DFT results

ordered Sn₀.₇₅Si₀.₂₅O₂ [Cmmm, No. 65]; DFT (PBE); V/N 11.3 Å³/atom